DFT results

r2SCAN predicts that an O atom (bonded to 1 In and 2 Ga; 2.94 Å from the defect) at an O vacancy holding one H (charge -1; as H on metal; the missing O was bonded to 2 In, 1 Ga and 1 Zn; nearest metals Zn at 1.8 Å, In at 1.8 Å, Ga at 1.9 Å, In at 2.7 Å and Ga at 3.3 Å) in amorphous InGaZnO4 generated with a cooling rate of 270 K/ps (remark: such values missed their lab check; a learned potential made the glass; it may ionize in a larger cell; metals trap two of the electrons, and in HSE06 such forms are almost never as stable as charge +1; includes a lasting rearrangement of the glass) has a ¹⁷O NMR quadrupolar coupling parameter C_Q of 5.98 MHz and a quadrupole asymmetry parameter η of 0.50.